DFT results

r²SCAN+rVV10 with HSE06 band edges gives the 2D heterostructure PtSe2/MoSTe a barrier height for electrons going from MoSTe to PtSe2 of -0.665 eV.